Task: estimate the DFT (PBEsol) result for an interstitial H atom in cubic diamond (carbon) (charge state q = 0, spin S = 1/2) (remark: from a small supercell, whose images affect the defect strongly).
Answer: on-site spring constant k_min of hydrogen in the most compliant direction 3.4 eV/Å², on-site force constant of H along the intermediate principal axis 3.4 eV/Å² and maximum principal value of the onsite force-constant tensor Φ_ii of the hydrogen atom 28.4 eV/Å²

Q: What does transition-state theory on ωB97M-V//PBE0-D3(BJ) give for the gas-phase reaction SiMe3(OiPr) → SiMe3(OH) + propene (remark: not checked against measurements)?
A: The log10 k_uni (s⁻¹) in the high-pressure limit at 200 °C is -15.0, the log10 k_uni (s⁻¹) in the high-pressure limit at 300 °C is -9.9 and the log10 k_uni (s⁻¹) in the high-pressure limit at 400 °C is -6.3.

Task: estimate the r2SCAN+rVV10 result for an F atom (bonded to Mo, and to Al of the surface; F-Mo 2.08 Å, F-surface Al 1.82 Å; one of 2 alike) of intact adsorbed MoF6 on clean (110) surface of NiAl (areal coverage of 1.08 per square nanometer) (remark: partly dissociated, with a bond stretched by over 18%).
Answer: Δz above the uppermost heavy atom of the adsorbate-free surface 2.0 angstrom

Q: What does HSE06 hybrid DFT give for a Ge dopant on an As site in zinc blende aluminum arsenide in F4̄3m (remark: a charge may not be stable; not checked against measurements)?
A: The (+1/0) level relative to the valence band maximum is 0.08 eV and the (+1/0) level's depth below the conduction band minimum is 2.00 eV.

Task: estimate the transition-state theory on ωB97M(2)//PBE0-D3(BJ) result for the gas-phase reaction W(NtBu)2(OiPr)2 → W(NtBu)2H(OiPr) + Me2CO (remark: not checked against measurements).
Answer: log10 k_uni (s⁻¹) in the high-pressure limit at 200 °C -3.5, log10 k_uni (s⁻¹) in the high-pressure limit at 300 °C -0.5 and log10 k_uni (s⁻¹) in the high-pressure limit at 400 °C 1.6

Task: estimate the DFT (PBEsol) result for wurtzite AlN with Zn on 16.7% of the cation sites and Hf on 16.7% of the cation sites ((0001) film at -2% biaxial strain, one quasi-random Al32Zn8Hf8N48 cell) (remark: the same calculation in r2SCAN+rVV10 missed its lab check).
Answer: squared thickness-mode coupling factor k_t² 8.1 %

Task: estimate the DFT (PBEsol) result for wurtzite GaN doped with 33.3% Lu on the cation sites ((0001) layer biaxially strained by 0%, one Ga₃₂Lu₁₆N₄₈ quasirandom cell, no configurational averaging) (remark: not checked against measurements).
Answer: longitudinal bulk acoustic wave velocity along the c axis, open circuit 5.56 km s⁻¹

Q: What does LAK on r2SCAN geometries give for an O atom (bonded to 4 In; to 3 In without the defect; 3.81 Å from the defect) at an O vacancy (charge +2; the missing O was bonded to 4 In; nearest metals In at 2.0 Å, In at 2.1 Å, In at 2.3 Å, In at 2.6 Å and In at 3.4 Å) in amorphous indium-zinc oxide (2:1 In:Zn) (remark: such values missed their lab check; a learned potential made the glass)?
A: The nuclear quadrupole coupling constant C_Q of ¹⁷O is 1.30 MHz.

Task: estimate the r2SCAN meta-GGA result for P diffusion along the Σ5 (210)[001] symmetric tilt grain boundary in fcc Cu (remark: this method missed its lab check).
Answer: segregation energy relative to the most stable site in bulk Cu (negative = favourable) -0.90 eV

Q: What does RPBE give for Zn segregant at the Ti-terminated Rh(111)/TiN(111) coincidence interface (Γ = 1/1.00 atoms/nm², 16:13 interface supercell, twisted by 13.9°, TiN lattice strained -0.4% and -0.4%) (remark: not checked against measurements; an idealized interface, with no sites tried inside the TiN)?
A: The lowest segregation energy, referenced to a substitutional site in bulk Rh (negative values favour segregation) is -0.14 eV.

Q: What does HSE06 on r2SCAN geometries give for an O atom (neighbours In at 2.04 Å (which has 4 O), In at 2.06 Å (5 O), In at 2.09 Å (5 O); 2.54 Å from the defect) at an O vacancy (charge 0; the missing O was bonded to 2 In and 1 Ga; nearest metals Ga at 1.6 Å, In at 2.2 Å, In at 2.6 Å, Ga at 3.0 Å and In at 3.6 Å) in amorphous indium-gallium oxide (3:1 In:Ga) (remark: such values missed their lab check; a learned potential made the glass)?
A: The nuclear quadrupole coupling constant C_Q of ¹⁷O is 7.11 MHz and the EFG asymmetry parameter η is 0.43.

Task: estimate the transition-state theory on rev-vdW-DF2//r2SCAN+rVV10 result for the reaction O-[C4H12NSi]* + Hf(NMe2)4 → O-Hf(NMe2)3* + [C4H12NSi]NMe2 (Hf(NMe2)4 = tetrakis(dimethylamido)hafnium) at a full inhibitor layer of bis(dimethylamino)dimethylsilane (bound by SiMe2(NMe2)2 + H* → SiC4H12N* + C2H7N; 2.1 per nm²) on OH-terminated amorphous SiO₂ (4.1 OH nm⁻²) (surface cell area 1.45 nm², p = 10 Pa) (remark: not checked against measurements; one patch of a glass that a learned potential made; the slab has a lower form; with estimated vibrations).
Answer: log10 of the net turnover frequency in s⁻¹ at 150 °C, neglecting competing reactions -23.5, log10 of the net turnover frequency in s⁻¹ at 250 °C, neglecting competing reactions -19.8 and log10 of the net turnover frequency in s⁻¹ at 350 °C, neglecting competing reactions -17.2